RPBE predicts that Si_2O≡Si dangling bond near the Si(001)/SiO₂ interface (1.2 Å into the Si from interface 1, total charge 0, reaction: Si• + NH3 → Si-NH2 + H) (remark: one path at one site in one model; the released atom ends up bonded, not free; an end point may not be fully relaxed; the path dips below its end; not checked against measurements) has a reaction energy (final less initial state) of -0.24 eV.